Calculated properties

Formula  Space group  Case  experiment  Theory  Remark  Incompressibility [GPa]
tetragonal Mn-Co-Ga compound Mn3Co4Ga  I4/mmm, tetragonal  -  -  MACE-MPA-0 (machine-learned potential)  -  182
rhombohedral B2AsBi  R3m, rhombohedral  cell parameters taken from B2AsSb  -  PET-MAD-S 1.6 (machine-learned potential)  -  142
tetragonal Fe-Pt-Pd-Ni compound Fe6Pt3PdNi2  P4/mmm, tetragonal  -  -  SevenNet-0 (machine-learned potential)  -  183
C9H10P2  P21  -  -  rVV10  -  11
hexagonal Gd-Y-Cd compound Gd3YCd12  P-6m2, hexagonal  -  -  PET-OMat-S (machine-learned potential)  -  53
tetragonal Pt-Li compound Pt2Li3  I4/mmm, tetragonal  -  -  MACE-MPA-0 (machine-learned potential)  doubtful: it relaxed to a cell whose proportions differ from the given one's by over 8%  56
trigonal Ta3W2CN4  P3m1, trigonal  -  -  DFT (r2SCAN)  -  372
CdHg3MgSe5  C222  -  -  MACE-MPA-0 (machine-learned potential)  -  39
Nb2WCo4Ag  Pmmm  -  -  PET-OMat-S (machine-learned potential)  -  199
hexagonal Fe6AlGe (iron aluminum germanide)  P-6m2, hexagonal  ferromagnetic configuration  -  DFT (PBEsol)  -  182
monoclinic Li2YScTe4 (lithium yttrium scandium telluride)  P2/m, monoclinic  -  -  DFT (PBEsol)  -  38
perovskite-type Mn4C  -  -  -  DFT (r2SCAN)  doubtful  107
tetragonal TiO2 (titanium oxide)  P4_2/mnm, tetragonal  cell parameters taken from SnO2  unstrained TiO2 (rutile, P42/mnm): bulk modulus 206 GPa  MACE-MPA-0 (machine-learned potential)  -  85
spinel Ni2GeO4  -  -  bulk modulus 203 GPa  DFT (PBEsol)  -  206
monoclinic Sc-Au-In compound Sc2Au2In3  C2/m, monoclinic  -  -  PET-MAD-S 1.6 (machine-learned potential)  -  80
rhombohedral CsTcF6 (cesium technetium fluoride)  R-3m, rhombohedral  -  -  MACE-MPA-0 (machine-learned potential)  -  16
monoclinic Co-Ag-Pd compound Co2AgPd  P2_1/m, monoclinic  -  -  EAM (force field)  -  165
InAs  P63mc  on the lattice of InSb  unstrained InAs (zincblende, F-43m): bulk modulus 57.9 GPa  PET-OMat-S+D3(BJ) (machine-learned potential)  -  17
tetragonal W-Ir compound WIr8  I4/mmm, tetragonal  -  -  DFT (PBEsol)  -  380
cubic Nb-Ni-Ag compound Nb6NiAg  Pm-3, cubic  -  -  SevenNet-l3i5 (machine-learned potential)  -  183
tetragonal Ru-Ag compound RuAg7  I4/mmm, tetragonal  -  -  DFT (PBEsol)  -  131
tetragonal Lu-Ti-Ir compound LuTi2Ir2  I4/mmm, tetragonal  -  -  PET-OMat-S (machine-learned potential)  -  149
orthorhombic Nb-Pt-Ag compound Nb2PtAg3  Pmm2, orthorhombic  -  -  PET-OMat-S (machine-learned potential)  -  152
PbCl2-type CdF2  -  -  CdF2 (fluorite, Fm-3m): bulk modulus 105.4 GPa (295 K, adiabatic, ultrasonic pulse)  DFT (r2SCAN)  -  100
trigonal Sr3Mg2Ag2As4 (strontium magnesium silver arsenide)  P-3m1, trigonal  -  -  PET-OMat-S+D3(BJ) (machine-learned potential)  -  53
monoclinic Co-Ni-Cu compound CoNiCu3  Cm, monoclinic  -  -  PET-OMat-S (machine-learned potential)  -  161
CuGePS  R3m  -  -  PET-OMAD-S (machine-learned potential)  -  85
tetragonal Ba2CoLiN (barium cobalt lithium nitride)  P4/mmm, tetragonal  -  -  hybrid DFT (HSE06)  -  49
trigonal Zr6N6TeS2  P-31m, trigonal  -  -  hybrid DFT (HSE06)  -  161
orthorhombic GePb5C5Sn  Pmm2, orthorhombic  -  -  SevenNet-l3i5 (machine-learned potential)  -  66
orthorhombic Ti-Ga compound Ti5Ga  Cmmm, orthorhombic  -  -  HISS  -  131
Ga7PAs4Sb2  R3m  -  -  PET-MAD-S 1.6 (machine-learned potential)  -  60